[DFT (r2SCAN)] an O vacancy with added 2 H near the interface of amorphous SiO2 on amorphous InGaZnO4 (model 2), 1.8 Å into the amorphous SiO2 from interface 2 (remark: one site in one model; the passivant doesn't stay bonded at the defect; its depth differs with its charge; the same calculation in HSE06 missed its lab check): transition level above valence band of amorphous InGaZnO4 (+4/+2) = 1.41 eV